Ag2KRb3P2 (Pm), Hg substituting for Ag (Hg_Ag), substitution level 1/8; r2SCAN meta-GGA (remark: doubtful: two programs disagree under PBEsol); average bond length at the dopant site (2 nearest neighbors): 2.477 Å
Sn6SiO8 (#216), Re atom occupying a Sn lattice site, dopant: Re, 16.7%; r2SCAN meta-GGA; average bond length at the dopant site (2 nearest neighbors): 1.861 Å; volume change per atom: -9.209 %
thortveitite-type Ca2As2O7 (C2/m), Se substituting for O (Se_O) (site 1 of 3), substitution level 1/21; HSE06 hybrid DFT (remark: doubtful: the cell's symmetry or starting geometry may have kept it from a lower structure); average bond length at the dopant site (2 nearest neighbors): 2.589 Å
double perovskite TaGaSr2O6 (Fm-3m), P substituting for O (P_O), substitution level 1/18; HSE06 hybrid DFT (remark: doubtful: the cell's symmetry or starting geometry may have kept it from a lower structure); average bond length at the dopant site (2 nearest neighbors): 2.392 Å; volume change per atom: 7.701 %
AuAgBaS2 (C2/m), Pb substituting for Au (Pb_Au), substitution level 1/6; r2SCAN meta-GGA; average bond length at the dopant site (2 nearest neighbors): 3.068 Å; volume change per atom: 13.20 %
Ag3NO3Se (R3c), Ca substituting for Ag (Ca_Ag), substitution level 1/12; r2SCAN meta-GGA; average bond length at the dopant site (2 nearest neighbors): 2.331 Å; volume change per atom: 0.982 %
In2GaBAs4 (Pmm2), N substituting for As (next to 2 B), 1 in 16; r2SCAN meta-GGA; average bond length at the dopant site (2 nearest neighbors): 1.352 Å; volume change per atom: 0.938 %
Bi2SrO6 (P-31m), P substituting for O (P_O), substitution level 1/18; r2SCAN meta-GGA; average bond length at the dopant site (2 nearest neighbors): 2.151 Å; volume change per atom: 6.419 %
T′-phase CuLa2O4, Si substituting for O (Si_O) (6-fold site), substitution level 1/20; r2SCAN meta-GGA (remark: doubtful: the cell's symmetry or starting geometry may have kept it from a lower structure); average bond length at the dopant site (2 nearest neighbors): 1.748 Å; volume change per atom: 6.692 %
FeRuBa2O6 (Fm-3m), S substituting for O (S_O), substitution level 1/24; GGA-PBEsol (remark: not the ground state; doubtful); average bond length at the dopant site (2 nearest neighbors): 2.214 Å; volume change per atom: 3.435 %
AlNbO4 (P2), P substituting for O (site 4 of 6), 1 in 24; r2SCAN meta-GGA; average bond length at the dopant site (2 nearest neighbors): 2.388 Å; volume change per atom: 9.248 %
cubic double perovskite TaAlSr2O6, S substituting for O (S_O), 8.33% S doping; HSE06 hybrid DFT; average bond length at the dopant site (2 nearest neighbors): 2.406 Å; volume change per atom: 9.298 %